- Hg2GeSe4 (I-4, #82), electron transport: r2SCAN+SOC (remark: The undoped crystal's own electrons and holes change the coefficient by 10 μV/K or more up to 10¹⁸ per cm³ at 900 K, and the second set's often at heavier doping and lower temperature too. Those values hang on the gap, and on giving electrons and holes the same relaxation time. r2SCAN usually makes a gap too narrow. HSE06 gives these bands a gap of 1.14 eV) Seebeck coefficient (1e+18 cm⁻³ doping, 600 K) -295 uV/K, Seebeck coefficient (1e+19 cm⁻³ doping, 600 K) -128 uV/K, Seebeck coefficient (1e+20 cm⁻³ doping, 600 K) -46 uV/K
- AlOCl (Pmmn, #59), electron transport: HSE06+SOC Seebeck coefficient (1e+18 cm⁻³ doping, 600 K) -462 uV/K, Seebeck coefficient (1e+19 cm⁻³ doping, 600 K) -267 uV/K, Seebeck coefficient (1e+20 cm⁻³ doping, 600 K) -102 uV/K
- Ag4P2S7 (C2/c), holes: r2SCAN+SOC Seebeck coefficient (1e+18 cm⁻³ doping, 600 K) 679 uV/K, Seebeck coefficient (1e+19 cm⁻³ doping, 600 K) 481 uV/K, Seebeck coefficient (1e+20 cm⁻³ doping, 600 K) 283 uV/K, Seebeck coefficient (1e+21 cm⁻³ doping, 600 K) 95 uV/K
- TaAgS3 (Cmcm, #63), electron transport: HSE06+SOC Seebeck coefficient (1e+18 cm⁻³ doping, 600 K) -272 uV/K, Seebeck coefficient (1e+19 cm⁻³ doping, 600 K) -294 uV/K, Seebeck coefficient (1e+20 cm⁻³ doping, 600 K) -130 uV/K, Seebeck coefficient (1e+21 cm⁻³ doping, 600 K) -53 uV/K
- Bi2SeS2 (R-3m), electrons: HSE06+SOC Seebeck coefficient (1e+18 cm⁻³ doping, 600 K) -421 uV/K, Seebeck coefficient (1e+19 cm⁻³ doping, 600 K) -237 uV/K, Seebeck coefficient (1e+20 cm⁻³ doping, 600 K) -90 uV/K
- Y3O3S (R-3), electrons: r2SCAN+SOC (remark: The undoped crystal's own electrons and holes change the coefficient by 10 μV/K or more up to 10¹⁸ per cm³ at 900 K, and the second set's often at heavier doping and lower temperature too. Those values hang on the gap, and on giving electrons and holes the same relaxation time. r2SCAN usually makes a gap too narrow. HSE06 gives these bands a gap of 1.39 eV) Seebeck coefficient (1e+18 cm⁻³ doping, 600 K) -579 uV/K, Seebeck coefficient (1e+19 cm⁻³ doping, 600 K) -384 uV/K, Seebeck coefficient (1e+20 cm⁻³ doping, 600 K) -204 uV/K, Seebeck coefficient (1e+21 cm⁻³ doping, 600 K) -67 uV/K
- ScBr3 (R-3, #148), electron transport: HSE06+SOC Seebeck coefficient (1e+18 cm⁻³ doping, 600 K) -812 uV/K, Seebeck coefficient (1e+19 cm⁻³ doping, 600 K) -614 uV/K, Seebeck coefficient (1e+20 cm⁻³ doping, 600 K) -415 uV/K, Seebeck coefficient (1e+21 cm⁻³ doping, 600 K) -216 uV/K
- W2LuCsO8 (P2/c, #13), electron transport: r2SCAN+SOC (remark: The electrons are so heavy that they may hop rather than move in bands, which the calculation assumes) Seebeck coefficient (1e+18 cm⁻³ doping, 600 K) -755 uV/K, Seebeck coefficient (1e+19 cm⁻³ doping, 600 K) -557 uV/K, Seebeck coefficient (1e+20 cm⁻³ doping, 600 K) -358 uV/K, Seebeck coefficient (1e+21 cm⁻³ doping, 600 K) -155 uV/K
- PtS2 (R-3m), holes: HSE06+SOC Seebeck coefficient (1e+18 cm⁻³ doping, 600 K) 714 uV/K, Seebeck coefficient (1e+19 cm⁻³ doping, 600 K) 516 uV/K, Seebeck coefficient (1e+20 cm⁻³ doping, 600 K) 317 uV/K, Seebeck coefficient (1e+21 cm⁻³ doping, 600 K) 118 uV/K
- Rh2TeO6 (P42/mnm), holes: HSE06+SOC Seebeck coefficient (1e+18 cm⁻³ doping, 600 K) 792 uV/K, Seebeck coefficient (1e+19 cm⁻³ doping, 600 K) 594 uV/K, Seebeck coefficient (1e+20 cm⁻³ doping, 600 K) 396 uV/K, Seebeck coefficient (1e+21 cm⁻³ doping, 600 K) 199 uV/K
- Rb2SrP2O7 (C2/c), holes: r2SCAN+SOC (remark: The holes are so heavy that they may hop rather than move in bands, which the calculation assumes) Seebeck coefficient (1e+18 cm⁻³ doping, 600 K) 794 uV/K, Seebeck coefficient (1e+19 cm⁻³ doping, 600 K) 595 uV/K, Seebeck coefficient (1e+20 cm⁻³ doping, 600 K) 397 uV/K, Seebeck coefficient (1e+21 cm⁻³ doping, 600 K) 204 uV/K
- BaMg(SeO4)2 (R-3), electrons: r2SCAN+SOC Seebeck coefficient (1e+18 cm⁻³ doping, 600 K) -509 uV/K, Seebeck coefficient (1e+19 cm⁻³ doping, 600 K) -313 uV/K, Seebeck coefficient (1e+20 cm⁻³ doping, 600 K) -136 uV/K
- Au2BaP4 (Fddd, #70), holes: r2SCAN+SOC (remark: The undoped crystal's own electrons and holes change the coefficient by 10 μV/K or more up to 10¹⁸ per cm³ at 600 K and up to 10¹⁹ at 900 K, and the second set's often at heavier doping and lower temperature too. Those values hang on the gap, and on giving electrons and holes the same relaxation time. r2SCAN usually makes a gap too narrow. HSE06 gives these bands a gap of 0.75 eV) Seebeck coefficient (1e+18 cm⁻³ doping, 600 K) 360 uV/K, Seebeck coefficient (1e+19 cm⁻³ doping, 600 K) 380 uV/K, Seebeck coefficient (1e+20 cm⁻³ doping, 600 K) 190 uV/K, Seebeck coefficient (1e+21 cm⁻³ doping, 600 K) 42 uV/K
- La2SiO4CN2 (P-1, #2), holes: r2SCAN+SOC Seebeck coefficient (1e+18 cm⁻³ doping, 600 K) 704 uV/K, Seebeck coefficient (1e+19 cm⁻³ doping, 600 K) 505 uV/K, Seebeck coefficient (1e+20 cm⁻³ doping, 600 K) 307 uV/K, Seebeck coefficient (1e+21 cm⁻³ doping, 600 K) 119 uV/K
- BiInPd2Hf2 (I-42d, #122), electron transport: r2SCAN+SOC (remark: The undoped crystal's own electrons and holes change the coefficient by 10 μV/K or more up to 10¹⁹ per cm³ at 600 K and up to 10²⁰ at 900 K, and the second set's often at heavier doping and lower temperature too. Those values hang on the gap, and on giving electrons and holes the same relaxation time. HSE06 gives these bands a gap of 0.46 eV) Seebeck coefficient (1e+18 cm⁻³ doping, 600 K) -109 uV/K, Seebeck coefficient (1e+19 cm⁻³ doping, 600 K) -343 uV/K, Seebeck coefficient (1e+20 cm⁻³ doping, 600 K) -239 uV/K, Seebeck coefficient (1e+21 cm⁻³ doping, 600 K) -85 uV/K
- NiCs2F6 (Fm-3m, #225), electron transport: r2SCAN+U+SOC (remark: The electrons are so heavy that they may hop rather than move in bands, which the calculation assumes) Seebeck coefficient (1e+18 cm⁻³ doping, 600 K) -822 uV/K, Seebeck coefficient (1e+19 cm⁻³ doping, 600 K) -623 uV/K, Seebeck coefficient (1e+20 cm⁻³ doping, 600 K) -425 uV/K, Seebeck coefficient (1e+21 cm⁻³ doping, 600 K) -224 uV/K
- orthorhombic SnLi4S4, holes: r2SCAN+SOC Seebeck coefficient (1e+18 cm⁻³ doping, 600 K) 682 uV/K, Seebeck coefficient (1e+19 cm⁻³ doping, 600 K) 485 uV/K, Seebeck coefficient (1e+20 cm⁻³ doping, 600 K) 294 uV/K, Seebeck coefficient (1e+21 cm⁻³ doping, 600 K) 134 uV/K
- GaLaO3 (I4/mcm, #140), electron transport: r2SCAN+SOC Seebeck coefficient (1e+18 cm⁻³ doping, 600 K) -534 uV/K, Seebeck coefficient (1e+19 cm⁻³ doping, 600 K) -338 uV/K, Seebeck coefficient (1e+20 cm⁻³ doping, 600 K) -159 uV/K, Seebeck coefficient (1e+21 cm⁻³ doping, 600 K) -55 uV/K
- Sc4Sr3O9 (R3, #146), holes: HSE06+SOC (remark: The holes are so heavy that they may hop rather than move in bands, which the calculation assumes) Seebeck coefficient (1e+18 cm⁻³ doping, 600 K) 840 uV/K, Seebeck coefficient (1e+19 cm⁻³ doping, 600 K) 642 uV/K, Seebeck coefficient (1e+20 cm⁻³ doping, 600 K) 444 uV/K, Seebeck coefficient (1e+21 cm⁻³ doping, 600 K) 248 uV/K
- SbAsTeSe2 (R3m, #160), electron transport: r2SCAN+SOC (remark: The undoped crystal's own electrons and holes change the coefficient by 10 μV/K or more up to 10¹⁹ per cm³ at 600 K and up to 10¹⁹ at 900 K, and the second set's often at heavier doping and lower temperature too. Those values hang on the gap, and on giving electrons and holes the same relaxation time. r2SCAN usually makes a gap too narrow. HSE06 gives these bands a gap of 0.32 eV) Seebeck coefficient (1e+18 cm⁻³ doping, 600 K) -95 uV/K, Seebeck coefficient (1e+19 cm⁻³ doping, 600 K) -196 uV/K, Seebeck coefficient (1e+20 cm⁻³ doping, 600 K) -126 uV/K
- Ga2Te5 (Cmc21), electrons: HSE06+SOC Seebeck coefficient (1e+18 cm⁻³ doping, 600 K) -610 uV/K, Seebeck coefficient (1e+19 cm⁻³ doping, 600 K) -412 uV/K, Seebeck coefficient (1e+20 cm⁻³ doping, 600 K) -215 uV/K, Seebeck coefficient (1e+21 cm⁻³ doping, 600 K) -39 uV/K
- AuKCl4 (P2_1/c, #14), electron transport: r2SCAN+SOC Seebeck coefficient (1e+18 cm⁻³ doping, 600 K) -656 uV/K, Seebeck coefficient (1e+19 cm⁻³ doping, 600 K) -458 uV/K, Seebeck coefficient (1e+20 cm⁻³ doping, 600 K) -265 uV/K, Seebeck coefficient (1e+21 cm⁻³ doping, 600 K) -86 uV/K
- Cs2KRh(CN)6 (P21/c), electrons: HSE06+SOC (remark: The electrons are so heavy that they may hop rather than move in bands, which the calculation assumes) Seebeck coefficient (1e+18 cm⁻³ doping, 600 K) -780 uV/K, Seebeck coefficient (1e+19 cm⁻³ doping, 600 K) -582 uV/K, Seebeck coefficient (1e+20 cm⁻³ doping, 600 K) -383 uV/K, Seebeck coefficient (1e+21 cm⁻³ doping, 600 K) -179 uV/K
- KSeO2F (P2_1/m, #11), electron transport: HSE06+SOC Seebeck coefficient (1e+18 cm⁻³ doping, 600 K) -732 uV/K, Seebeck coefficient (1e+19 cm⁻³ doping, 600 K) -533 uV/K, Seebeck coefficient (1e+20 cm⁻³ doping, 600 K) -336 uV/K, Seebeck coefficient (1e+21 cm⁻³ doping, 600 K) -152 uV/K
- MgS (F-43m), electrons: HSE06+SOC Seebeck coefficient (1e+18 cm⁻³ doping, 600 K) -418 uV/K, Seebeck coefficient (1e+19 cm⁻³ doping, 600 K) -228 uV/K, Seebeck coefficient (1e+20 cm⁻³ doping, 600 K) -102 uV/K
- pyrite-type RuS2 (Pa-3, #205), holes: HSE06+SOC Seebeck coefficient (1e+18 cm⁻³ doping, 600 K) 875 uV/K, Seebeck coefficient (1e+19 cm⁻³ doping, 600 K) 677 uV/K, Seebeck coefficient (1e+20 cm⁻³ doping, 600 K) 478 uV/K, Seebeck coefficient (1e+21 cm⁻³ doping, 600 K) 281 uV/K
- low-temperature WLa2O6, holes: r2SCAN+SOC (remark: The holes are so heavy that they may hop rather than move in bands, which the calculation assumes) Seebeck coefficient (1e+18 cm⁻³ doping, 600 K) 781 uV/K, Seebeck coefficient (1e+19 cm⁻³ doping, 600 K) 583 uV/K, Seebeck coefficient (1e+20 cm⁻³ doping, 600 K) 384 uV/K, Seebeck coefficient (1e+21 cm⁻³ doping, 600 K) 186 uV/K
- SnLi8O6 (R-3, #148), holes: r2SCAN+SOC Seebeck coefficient (1e+18 cm⁻³ doping, 600 K) 860 uV/K, Seebeck coefficient (1e+19 cm⁻³ doping, 600 K) 661 uV/K, Seebeck coefficient (1e+20 cm⁻³ doping, 600 K) 463 uV/K, Seebeck coefficient (1e+21 cm⁻³ doping, 600 K) 267 uV/K
- Zn2Ba2O2TeSe (P3m1, #156), electron transport: HSE06+SOC Seebeck coefficient (1e+18 cm⁻³ doping, 600 K) -442 uV/K, Seebeck coefficient (1e+19 cm⁻³ doping, 600 K) -249 uV/K, Seebeck coefficient (1e+20 cm⁻³ doping, 600 K) -80 uV/K
- V3LaO9 (C222_1, #20), holes: HSE06+SOC Seebeck coefficient (1e+18 cm⁻³ doping, 600 K) 760 uV/K, Seebeck coefficient (1e+19 cm⁻³ doping, 600 K) 562 uV/K, Seebeck coefficient (1e+20 cm⁻³ doping, 600 K) 363 uV/K, Seebeck coefficient (1e+21 cm⁻³ doping, 600 K) 163 uV/K
- ordered InSe0.5S0.5 (R3m, #160), holes: r2SCAN+SOC (remark: The undoped crystal's own electrons and holes change the coefficient by 10 μV/K or more up to 10¹⁸ per cm³ at 300 K, up to 10¹⁹ at 600 K and up to 10²⁰ at 900 K, and the second set's often at heavier doping and lower temperature too. Those values, of which some even have their sign reversed, hang on the gap, and on giving electrons and holes the same relaxation time. r2SCAN usually makes a gap too narrow. HSE06 gives these bands a gap of 0.49 eV) Seebeck coefficient (1e+18 cm⁻³ doping, 600 K) -3 uV/K, Seebeck coefficient (1e+19 cm⁻³ doping, 600 K) 227 uV/K, Seebeck coefficient (1e+20 cm⁻³ doping, 600 K) 186 uV/K, Seebeck coefficient (1e+21 cm⁻³ doping, 600 K) 59 uV/K
- ZrTlF5 (P2_1/c, #14), holes: r2SCAN+SOC Seebeck coefficient (1e+18 cm⁻³ doping, 600 K) 711 uV/K, Seebeck coefficient (1e+19 cm⁻³ doping, 600 K) 512 uV/K, Seebeck coefficient (1e+20 cm⁻³ doping, 600 K) 316 uV/K, Seebeck coefficient (1e+21 cm⁻³ doping, 600 K) 132 uV/K